Simulation summary

gaseous AlCl, name: aluminium monochloride by PBE0-D3(BJ)//ωB97X-D3(BJ) (remark: not checked against measurements; more diffuse functions might bind the anion more) -> adiabatic electron affinity 0.27 eV, anion vertical detachment energy 0.35 eV
extra Cu atom in fluorosilicate glass (SiOF) with 7% F, Fermi level in the centre of the gap by r2SCAN+rVV10 on r2SCAN geometries (remark: not checked against measurements; the glass is a bond-switching model) -> most stable charge state 1 e
amorphous In2O3, O atom (neighbours In at 2.08 Å (which has 5 O), In at 2.11 Å (5 O), In at 2.19 Å (6 O)), defect-free, quenched sample 2, 1 eV broadening, energy scale calibrated to ZnO's measured peak by r2SCAN with a full core hole (remark: such values missed their lab check; a learned potential made the glass) -> onset of the O K-edge absorption (where the cross-section reaches 0.25 Mb) 530.92 eV, centroid of the O K-edge absorption (over 528 to 548 eV) 538.31 eV, peak energy of the O K-edge absorption (1st of 5 peaks) 532.7 eV, peak energy of the O K-edge absorption (2nd of 5 peaks) 535.3 eV, peak energy of the O K-edge absorption (3rd of 5 peaks) 536.8 eV, peak energy of the O K-edge absorption (4th of 5 peaks) 545.1 eV
[Sn(NH3)5]²⁺(aq), roughly square pyramidal, singlet by ωB97M-V/SMD//B3LYP-D4 with no outer waters -> HOMO energy -8.542 eV, LUMO energy (may be a diffuse state) 0.662 eV, continuum solvation energy -803.2 kJ/mol, dipole moment (about the center of mass) 7.39 D